{"compound": "Bi16Ge16TcTe47", "space_group": "P1", "method": "r2SCAN+rVV10", "formation energy [eV per atom]": -0.14}
{"compound": "Li4OCl2", "space_group": "I4/mmm, No. 139", "system": "V_Li⁰ center", "method": "DFT-r2SCAN", "net moment change per monovacancy (ΔM_vac) [Bohr magnetons]": 1}
{"compound": "FeNaK2O3", "space_group": "P-1, No. 2", "method": "DFT-r2SCAN", "density [g/cc]": 3.06, "E_compound − E_competing phases [meV per atom]": 29, "cohesive energy per atom [eV per atom]": 3.92}
{"compound": "Sc3ZrN3", "space_group": "I-43m", "system": "interstitial H", "method": "DFT-r2SCAN", "single-atom hydrogen binding energy in the host [eV]": 0.90, "relaxation volume of one H interstitial [Å3]": 0.9, "change in total magnetic moment of the cell on adding one H atom [Bohr magnetons]": 0.00}
{"compound": "(10-11)-oriented SnInSrH surface", "space_group": "P3m1, No. 156", "method": "r2SCAN+rVV10", "remark": "may be polar", "E_surf [J m⁻²]": 0.83}
{"compound": "BiSrLi", "space_group": "Pnma, No. 62", "method": "DFT-r2SCAN", "shear modulus G [GPa]": 25, "E-modulus [GPa]": 59}
{"compound": "Ga2SiTe", "space_group": "I-42d, No. 122", "method": "DD-RSH-CAM with spin-orbit coupling", "theoretical band gap E_g [eV]": 1.28}
{"compound": "ordered Mg0.8Zn0.2O", "space_group": "C2/m, No. 12", "method": "derived from HSE06, and from the study of doping limits (r2SCAN, against HSE06's band edges)", "width of the Fermi-level window between the doping limits [eV]": 3.72}